First-principles data

With r2SCAN+rVV10, we obtain for a surface O atom (bonded to Ga, and to Si of the adsorbate; 0.6 Å below the adsorbate-free surface's top heavy atom) beside the adsorbed product of the step O-H* + Si(OEt)4 → O-Si(OEt)3* + EtOH on a-InGaZnO₄ (6.9 OH/nm²) (coverage 0.86 per nm²) (remark: one small patch, and a learned potential made the glass; the surface is metastable, as it has a lower form; the product may have lower forms) a bond length O-Ga of 1.82 Å and a bond length O-Si (to the adsorbate) of 1.60 Å.